cadmium(II) oxide (CdO) [R3m] was studied in HSE06, where its computed minimum direct energy gap equals 1.06 eV, its computed electronic band gap E_g with SOC included equals 1.04 eV and its computed minimum direct band gap with spin-orbit coupling equals 1.04 eV. When CdO (Fm-3m) is measured, the optical gap is 2.1 eV (mostly optical values, may exceed electronic gap). When CdO (phase not stated) is measured, the smallest direct gap is 2.28 eV (100 K, thermoreflectance).

Within HSE06, ScAg2AsSe4 [Imma] is found to have a computed minimum direct energy gap of 1.18 eV and a computed electronic band gap E_g with SOC included of 0.34 eV.

Within HSE06, potassium lead mercury fluoride (K2PbHgF8) [P2/m] is found to have a computed minimum direct energy gap of 4.64 eV, a computed electronic band gap E_g with SOC included of 4.39 eV and a computed minimum direct band gap with spin-orbit coupling of 4.55 eV.

PuP2ClO8 [C2/m] was studied in HSE06, where its computed minimum direct energy gap equals 0.94 eV.

Within HSE06, C16H16O7 [Fdd2] is found to have a computed minimum direct energy gap of 5.80 eV and a computed electronic band gap E_g with SOC included of 5.80 eV.

Mn4P3O12 [Cc] was studied in HSE06, where its computed minimum direct energy gap equals 1.81 eV.

Within HSE06, BiCu3Cr4O12 [Im-3] is found to have a computed minimum direct energy gap of 1.59 eV and a computed electronic band gap E_g with SOC included of 1.56 eV.

Within HSE06, sodium lead thorium selenide (Na2Pb3ThSe6) [C2/m] is found to have a computed minimum direct energy gap of 2.24 eV, a computed electronic band gap E_g with SOC included of 1.80 eV and a computed minimum direct band gap with spin-orbit coupling of 1.80 eV.

Within HSE06, barium silver fluoride (Ba2Ag2F7) [C2/m] is found to have a computed minimum direct energy gap of 0.84 eV.

Within HSE06, rubidium manganese iodide (RbMnI3) [P-1] is found to have a computed minimum direct energy gap of 4.32 eV and a computed electronic band gap E_g with SOC included of 4.12 eV.

Within HSE06, lithium lanthanum nickel oxide (LiLa4NiO8) [Cmmm] is found to have a computed minimum direct energy gap of 3.64 eV.

Within HSE06, C14H14F3NO2 [P-1] is found to have a computed minimum direct energy gap of 5.29 eV and a computed electronic band gap E_g with SOC included of 5.29 eV.

Within HSE06, TiCs2Po3O12 [R-3m] is found to have a computed minimum direct energy gap of 1.51 eV, a computed electronic band gap E_g with SOC included of 1.50 eV and a computed minimum direct band gap with spin-orbit coupling of 1.55 eV.

Within HSE06, Cs3Sm2TbS6 [C2/m] (remark: 4f levels left out) is found to have a computed minimum direct energy gap of 3.30 eV.

Ac4N2Se2S [C2/m] was studied in HSE06, where its computed minimum direct energy gap equals 1.80 eV, its computed electronic band gap E_g with SOC included equals 1.72 eV and its computed minimum direct band gap with spin-orbit coupling equals 1.77 eV.

Na2CdSnO4 [P2/m] was studied in HSE06, where its computed minimum direct energy gap equals 2.83 eV, its computed electronic band gap E_g with SOC included equals 2.81 eV and its computed minimum direct band gap with spin-orbit coupling equals 2.83 eV.

Within HSE06, NaGaOSe [Pmc21] is found to have a computed minimum direct energy gap of 3.44 eV and a computed electronic band gap E_g with SOC included of 3.31 eV.

Within HSE06, Cm2Zr2O7 [Fd-3m] is found to have a computed minimum direct energy gap of 4.23 eV and a computed electronic band gap E_g with SOC included of 3.68 eV.

Within HSE06, strontium calcium arsenide (Sr2Ca3As4) [P21/c] is found to have a computed minimum direct energy gap of 1.16 eV and a computed electronic band gap E_g with SOC included of 1.03 eV.

Within HSE06, KSn2Br5 [I4/mcm] is found to have a computed minimum direct energy gap of 3.15 eV, a computed electronic band gap E_g with SOC included of 2.91 eV and a computed minimum direct band gap with spin-orbit coupling of 3.08 eV.

SeF [P1] was studied in r²SCAN+rVV10, where its computed minimum direct energy gap equals 1.83 eV.

rubidium lanthanum beryllium selenide (RbLaBeSe3) [Cmcm] was studied in HSE06, where its computed minimum direct energy gap equals 3.19 eV and its computed electronic band gap E_g with SOC included equals 3.00 eV.

sodium scandium chloride (NaScCl4) [C2/c] was studied in HSE06, where its computed minimum direct energy gap equals 5.12 eV and its computed electronic band gap E_g with SOC included equals 5.04 eV.

Within HSE06, Ag2Y2TeSe3 [Cm] is found to have a computed minimum direct energy gap of 1.51 eV, a computed electronic band gap E_g with SOC included of 1.47 eV and a computed minimum direct band gap with spin-orbit coupling of 1.47 eV.